First-principles data

| Formula | Symmetry | Functional | Result |
|---|---|---|---|
| Cs2TcO4 | Pnma | r2SCAN | calculated least direct gap 0.56 eV |
| Y₂CTe | P6₃/mmc, #194 | r2SCAN | states at Fermi level with spin-orbit coupling 0.10 per eV per atom |
| CuSO3 | C2/m | HSE06 | calculated band gap 2.77 eV |
| C₂H₉NO₆P₂ | P1̄, #2 | r²SCAN+SOC | valence spin splitting 0.00 meV; valence spin splitting coefficient α 0.00 eV Å; conduction spin splitting 0.00 meV; conduction spin splitting coefficient α 0.00 eV Å |
| BaZr₄Se₈ | R3̄m, #166 | r²SCAN+rVV10 | absorption of a small sphere in water (400 to 700 nm) 14 μm²/μm³; absorption of a small sphere in water (700 to 1350 nm) 9.0 μm²/μm³ |
| Mg₂Ag₄Zn₃ | C2/m, #12 | r2SCAN | calculated band gap 0.00 eV |
| SrCu₅As₃ | Cmcm, #63 | r2SCAN | interband ε2 (0.5 eV) 30; interband ε2 (0.75 eV) 37; interband ε2 (1 eV) 20; interband ε2 (1.25 eV) 12; interband ε2 (1.5 eV) 9.1; interband ε2 (2 eV) 9.9 |
| Mg₆AuGa₅ | Cmmm, #65 | r2SCAN | mean Bader charge (Mg) 1.57 e; mean Bader charge (Au) -2.23 e; mean Bader charge (Ga) -1.43 e |
| CsRbBeI₄ | P2₁/m, #11 | r²SCAN+rVV10 | calculated band gap 4.61 eV |
| indium sulfide | R3̄, #148 | r2SCAN | mean Bader charge (In) 1.46 e; mean Bader charge (S) -0.97 e |
| ZrAlB₄ | P6/mmm, #191 | r2SCAN | resistivity times mean free path along worst axis 15.8 ×10⁻¹⁶ Ω m² |
| V₃W(PO₄)₆ | P1, #1 | r²SCAN+U | nearest neighbours (P–O) 1.50 Å; nearest neighbours (V–O) 1.84 Å; nearest neighbours (W–O) 1.88 Å |
| Ba2PoO | P4/nmm | r²SCAN+SOC | valence spin splitting 0.00 meV; valence spin splitting coefficient α 0.00 eV Å; conduction spin splitting 0.00 meV; conduction spin splitting coefficient α 0.00 eV Å |
| ordered In₃.₇₅Ga₀.₂₅Sn | P4/mmm, #123 | r2SCAN | states at Fermi level with spin-orbit coupling 0.37 per eV per atom |
| LiCaPaF₈ | I4̄, #82 | r²SCAN+SOC | valence spin splitting 11 meV; conduction spin splitting 8 meV |
| CuZn₂WO₆ | P1, #1 | r2SCAN | bulk modulus 108 GPa |